DFT results

| Crystal | Space group | Theory | Maximum local moment m_max [μ_B] | Saturation magnetisation μ_0M_s [T] | Energy of the lowest non-ferromagnetic order relative to the ferromagnetic state [meV per magnetic atom] |
|---|---|---|---|---|---|
| MgMnFeF6 | P42nm | r2SCAN+U | 4.24 | 0.00 | -8 |